Compound & Symmetry & Method & Remark & E$_{mix}$ (ref. HfTi$_{2}$Os$_{3}$Al$_{6}$ and HfTi$_{2}$Fe$_{3}$Al$_{6}$, both Imm2) [meV atom⁻¹] \\
\hline
HfTi2FeOs2Al6 & Imm2 & vdW-DF-cx & doubtful: it includes the strain energy of another functional's geometry & -7.151 \\